Calculated properties

We ran r2SCAN on HSE06 geometries on In_Si-Pt_Si in Si (charge 0, spin 1/2, about Cs symmetry, nucleus: Si with 4 Si at 2.36 Å, 7.85 Å from the atom with the most spin, mean of 2 alike) and found that its net spin on the atom (in its Voronoi cell) is 0.018 electrons.
We ran r2SCAN+rVV10 on interstitial H near the interface of amorphous Al2O3 on SnO(001) (4.9 Å into the amorphous Al2O3 from interface 2, bonded to 1 O at charge +1, bonded to 2 Al at charge -1, Fermi level at the VBM of SnO, against H2 molecules) (remark: one site in one model; not checked against measurements) and found that its formation energy (charge +1) is 0.84 eV and its formation energy (charge 0) is 2.14 eV.
We ran HSE06 on tetragonal HfO2:La,P (P42/nmc, 3.12% La and 3.12% P relative to all cations) (unstressed, disorder represented by a single Hf30LaPO64 quasirandom cell) (remark: the same calculation in r2SCAN+rVV10 missed its lab check; the tetragonal cell is distorted, and is tetragonal only on average; linear only in small fields) and found that its mean static permittivity (at fixed strain) is 37.9, its lowest principal static permittivity (at fixed strain) is 21.3, its middle principal static permittivity (at fixed strain) is 40.1 and its highest principal static permittivity (at fixed strain) is 52.2.
We ran HSE06-D3//r2SCAN+rVV10 on O3/m-ZrO2(001) (clean surface) (coverage 0.93 per nm², reacted: split into O2 (on Zr) and O (on O and Zr), 1 O-O bond opened) (remark: the surface is metastable, as it has a lower form; other products may be lower) and found that its reactive adsorption energy from the gas (negative if exothermic) is -2.28 eV.
We ran r2SCAN+rVV10 on Zn- and Mo-codoped o-ZrO2 (Pca2₁), Zn at 3.12% and Mo at 3.12% of the cation sublattice (no applied stress, one quasirandom Zr30ZnMoO64 supercell, single-domain homogeneous reversal by way of the T phase (P4_2/nmc)) (remark: not checked against measurements) and found that its switching barrier is 25.2 meV per formula unit, its energy of the reversed state relative to the start, with the dopants left in place is -1.5 meV per formula unit and its spontaneous polarization (half the charge switched along c) is 52.5 μC/cm².
We ran ωB97X-D3(BJ) on the gas-phase ligand exchange Co(tmeda)Cl2 + Zn(C2H5)2 → Co(tmeda)(C2H5)Cl + Zn(C2H5)Cl (tmeda: tetramethylethylenediamine) and found that its reaction entropy at 298 K and 1 bar is -1.4 J/(mol K) and its zero-point contribution to the reaction enthalpy is -1.9 kJ/mol.
We ran LAK on r2SCAN geometries on an In atom (bonded to 6 O; to 5 O without the defect; 3.72 Å from the defect) at an O vacancy (charge +2; the missing O was bonded to 2 In and 2 Zn; nearest metals Zn at 2.4 Å, In at 2.6 Å, Zn at 2.6 Å, In at 2.7 Å and In at 3.3 Å) in amorphous In-Ga-Zn-O (In:Ga:Zn = 5:1:3) (remark: such values missed their lab check, which had only other elements; a learned potential made the glass; includes a lasting rearrangement of the glass; the sign means little, as η is near 1) and found that its quadrupole coupling C_Q of ¹¹⁵In is 364 MHz.
When an initially bare α-Al2O3(1-102) slab carrying 6.6 adsorbed HF per nm² (1.22 nm² surface cell) is calculated with rev-vdW-DF2//r2SCAN+rVV10, the shift of the vacuum level from the unmodified surface (against the potential deep in the slab) is 1.93 eV.
When a Si vacancy defect near the (001) Si/HfO2 interface (3.0 Å into the Si from interface 2, the lower (001) face of Si against HfO2, at a site bonded to 4 Si) is calculated with HSE06 (remark: one site in one model; a broken-symmetry spin state; this method missed its lab check), the effective correlation energy U (charge -1) is 0.52 eV.
We ran LAK on r2SCAN geometries on an O atom (bonded to 2 In and 1 Ga; 3.80 Å from the defect) at an O vacancy holding two H (charge 0; as two H on metals; the missing O was bonded to 3 In; nearest metals In at 2.1 Å, In at 2.2 Å, In at 2.2 Å, In at 3.0 Å and In at 3.4 Å) in amorphous In-Ga-Zn-O (In:Ga:Zn = 4:1:1) (remark: such values missed their lab check; a learned potential made the glass) and found that its quadrupole coupling C_Q of ¹⁷O is 4.00 MHz.
When La_Hf-V_O in zircon-type HfSiO4 (charge 0, spin 1/2, about Cs symmetry, nucleus: Si with 3 O at 1.61 to 1.62 Å, with the most spin) is calculated with DD-PBE0 on HSE06 geometries (remark: this charge is never the stable one; the isotropic part lacks core polarization), the isotropic ²⁹Si hyperfine coupling a is -545 MHz and the axial ²⁹Si hyperfine coupling b (A∥ = a + 2b) is -44.0 MHz.
When a Zn atom (bonded to 4 O; 3.94 Å from the defect) at an O vacancy holding one H (charge +1; as H on metal; the missing O was bonded to 1 Ga and 2 Zn; nearest metals Ga at 1.9 Å, Zn at 1.9 Å, Zn at 2.5 Å, Ga at 3.3 Å and Zn at 3.4 Å) in amorphous In-Ga-Zn-O (In:Ga:Zn = 1:1:2) is calculated with r2SCAN (remark: such values missed their lab check; a learned potential made the glass), the quadrupole coupling C_Q of ⁶⁷Zn is -26.5 MHz and the field-gradient asymmetry η is 0.50.
When t-HfO2:Ba (P42/nmc) with 6.25% Ba on the cation sublattice and 3.12% charge-compensating V_O on the O sublattice (in-plane lattice fixed to the polar phase's (111) plane at +2% biaxial strain, most stable orientation of this phase, one Hf30Ba2O62 special quasirandom structure) is calculated with r2SCAN (remark: the same calculation in r2SCAN+rVV10 missed its lab check; the tetragonal cell is distorted, and is tetragonal only on average), the energy relative to the polar Pca21 film is 10.5 meV per formula unit.
When PH3 adsorbed on bare 4H-SiC(11-20) (coverage 0.93 per nm², reacted: split into PH2 (on C) and H (on Si), 1 P-H bond opened) is calculated with ωB97M-V//r2SCAN+rVV10 (remark: the same calculation in r2SCAN+rVV10 missed its lab check; other products may be lower), the reactive adsorption energy from the gas (negative if exothermic) is -2.60 eV.
When the reaction In* + 3 F* + 2 H2O(g) → In vacancy + InF(OH)2(g) + 2 HF(g) at a top In atom (originally bonded to 6 F) on (01-12)-oriented InF3 surface (1.17 nm² surface cell) is calculated with r2SCAN+rVV10 (remark: this method missed its lab check on which materials etch), the overall reaction energy per atom removed is 5.59 eV.
We ran r2SCAN+rVV10//rev-vdW-DF2 on the surface reaction Ta(CH3)3Cl2_ad → Ta(CH2)(CH3)2Cl2_ad + H_ad on Al-terminated Al3Ta(110) in the presence of 17.9 coadsorbed Ta per nm² (surface cell area 1.4 nm²) (remark: the same calculation in rev-vdW-DF2 missed its lab check on clean surfaces' barriers) and found that its energy of the transition state relative to the gas-phase reactant is -6.04 eV.
We ran r2SCAN on the 24 In atoms in amorphous In-Zn-O with In:Zn = 1:2 (pristine structure from quench run 6) (remark: such values missed their lab check, which had only other elements; a learned potential made the glass) and found that its mean size of the quadrupole coupling C_Q of ¹¹⁵In (over all) is 203 MHz, its mean size of the quadrupole coupling C_Q of ¹¹⁵In (over the 15 bonded to 5 O) is 214 MHz and its mean size of the quadrupole coupling C_Q of ¹¹⁵In (over the 9 bonded to 6 O) is 184 MHz.
We ran r2SCAN+rVV10 on Y- and P-codoped o-HfO2 (Pca2₁), Y at 6.25% and P at 6.25% of the cation sublattice (no applied stress, random alloy modelled by one Hf28Y2P2O64 SQS, single-domain, axis convention: 1 the longest axis, 3 parallel to P on the fluorite-referenced branch) (remark: not checked against measurements) and found that its elastic constant C44 is 62 GPa, its elastic constant C55 is 34 GPa and its elastic constant C66 is 84 GPa.
When gaseous GaCl2(NMe2) (name: dichloro(dimethylamido)gallium) is calculated with G0W0@ωB97X-D3(BJ)//ωB97X-D3(BJ), the binding energy of occupied level 1 (counted from the highest, with levels of like energy grouped) is 9.1 eV.
We ran PBEsol on r2SCAN+rVV10 geometries on a free-standing wurtzite (P6_3mc) ZnO(10-10) slab with 6 cation layers ((2×1) surface supercell, unpassivated, 2 N_O + 1 V_O per 34 Å², dopants in the subsurface (second) cation layer) (remark: not checked against measurements) and found that its solution energy (taking up NH3 and giving off H2O) is 2.331 eV per N and its change on doping in the vacuum-level step (face near the dopants minus far face) is -0.37 eV.
When Ti on Ga's site in zinc-blende GaP (F-43m) (net spin 0 μB at charge +1 and 1 μB at charge 0) is calculated with HSE06, the mass-weighted displacement ΔQ between the charge states (+1/0) is 1.18 amu^½ Å and the largest displacement of an atom between the charge states (+1/0) is 0.05 Å.
We ran HSE06 (partly with r2SCAN force constants) + T-matrix and Boltzmann transport on a B_i center in GaN (charge state +1, free-carrier scattering neglected, defect concentration 1 × 10²⁰ cm⁻³, T = 300 K, RTA) (remark: the same calculation in r2SCAN missed its lab check on dopants that give free carriers; the defect's scattering is probably a little low) and found that its phonon frequency (below which 50% of the heat is carried) is 2.1 THz and its phonon mean free path (below which 50% of the heat is carried) is 900 nm.
We ran a collision-limit estimate on r2SCAN-D4//PBE0-D3(BJ) on the gas-phase reaction TaCpCl4 → TaCpCl3 + Cl (remark: not checked against measurements) and found that its log10 of an upper bound on the high-pressure rate constant in s⁻¹ (200 °C) is -19.3, its log10 of an upper bound on the high-pressure rate constant in s⁻¹ (300 °C) is -13.0 and its log10 of an upper bound on the high-pressure rate constant in s⁻¹ (400 °C) is -8.5.
We ran r2SCAN on W on a Ru site at the Σ7 (321)[-111] symmetric tilt grain boundary of CsCl-structured RuAl (Ru substitutional site, 2.9 Å off the boundary plane, 1 solute/1.00 nm²) (remark: not checked against measurements) and found that its segregation energy from a substitutional site in bulk RuAl (negative if bound) is -0.40 eV.
When cleavage along the (210) plane of cubic ZrC (Fm-3m) (stepped cleavage surface, 4.71 Å × 10.54 Å surface cell) is calculated with r2SCAN (remark: not checked against measurements), the relaxed work of separation (both faces together, for the lowest structure found in r2SCAN) is 4.75 J/m².
When F_i diffusion in cubic WN (Pm-3m) (resting configuration: F substitutes for N and expels it, in F2 gas at 1 bar, ideal dilute solution without compound formation) is calculated with PBEsol + harmonic transition-state theory on rescaled r2SCAN geometries and vibrations (remark: not checked against measurements; the lowest interstitial has a host atom off its site, which may take a high barrier to reach; in the undisturbed crystal it would dissolve less, bind to vacancies much more strongly and perhaps move faster; a lower path may have been missed; reaching this path from the most stable site may cost more; beyond the dilute limit, so only a formal value), the log10 of the permeability in atoms/(m s) (100 °C) is -31.7, the log10 of the permeability in atoms/(m s) (400 °C) is -9.4 and the log10 of the permeability in atoms/(m s) (800 °C) is 1.0.
When an N dangling bond (backed by three Ga) near the interface of Si3N4 on GaN(1-100) (at a depth of 0.8 Å in the GaN from interface 1) is calculated with HISS (remark: one site in one model; the carrier is trapped on other atoms nearby; the same calculation in HSE06 failed its lab check on Si and SiC), the transition level above valence band of GaN (+1/0) is 1.43 eV and the transition level above valence band of GaN (0/-1) is 1.87 eV.
When Hf0.5Zr0.5O2 (polar orthorhombic, No. 29) doped with Y on 6.25% of cation sites and Cl on 3.12% of anion sites (unstressed, disorder represented by a single Hf15Zr15Y2O62Cl2 quasirandom cell) is calculated with r2SCAN+rVV10 (remark: not checked against measurements), the mean optical permittivity is 4.89.
We ran rev-vdW-DF2 on the band of the symmetric N-H stretch of NH2 bonded to Hf (one mode per cell) at the reacting site before the step N-HfCl2(NH2)* + NH3 → N-HfCl(NH2)2* + HCl (earlier: HfCl4 binds at N-H and loses Cl as HCl, then NH3 replaces the grafted group's Cl with NH2, releasing HCl) on (0001)-oriented β-Si3N4 with 6.0 NH2 and 6.0 NH surface species per nm² (cell area 1.5 nm²) and found that its mean length of the stretching bonds is 1.026 Å.
When trigonal Ni2Al3 (P-3m1) (D5₁₃, tension along [10-10] with the transverse and shear stresses relaxed to zero) is calculated with r2SCAN, the stiffness of the softest long-wavelength acoustic wave (at 15% tensile strain) is 18.2 GPa.
We ran LC-ωPBE-D3(BJ)/SMD//B3LYP-D4 on Si-H bond oxidation by CH3CO3H with HF in aqueous solution, SiH2(GeH3)-H cluster model of SiGe (3 additional explicit waters, 1 M preassociated etchant, alternative (not the lowest) path, one-step oxidation) (remark: this method missed its lab check) and found that its Gibbs energy barrier at 25 °C (largest rise from the reactants or any minimum reached first) is 156.0 kJ/mol.
When a Cl_i center in rock-salt PbSe (Fm-3m) is calculated with r2SCAN+rVV10 with HSE06 band edges (remark: a lower state may be missing; the guest may have taken a host atom's site; spin-orbit coupling matters here, and is left out; this method missed its lab check), the transition level above valence band (+1/-1) is 0.28 eV and the transition level below conduction band (+1/-1) is 0.44 eV.